trigonal Cu₂InGaO₄ (P3̄m1) / PBE / electron band mass 0.45 m_e